Computed values

When monoclinic Rb2ZnCdOSe2 (Cm) is calculated with r2SCAN+D4 (remark: doubtful: it includes the strain energy of another functional's geometry), the formation energy referenced to the C2/m phases of Rb2Cd2OSe2 and Rb2Zn2OSe2 is 8.403 meV per atom.